PBEsol predicts that Au2Ga (Cmc21) has a bulk modulus of 135 GPa.
r2SCAN gives ScMn2Al5 (I4/mmm) an elongation of the equilibrium shape of 1, a flatness of the equilibrium shape of 1.04, a mean surface energy of the equilibrium shape of 1.56 J/m² and a formation energy of a 5 nm particle of -0.195 eV per atom.
r2SCAN gives LiGaGe2Se6 (Cc) a static permittivity that screens a point charge of 9.0.
r2SCAN predicts that Y5Os2O12 (C2/m) has a theoretical least direct gap of 0.56 eV.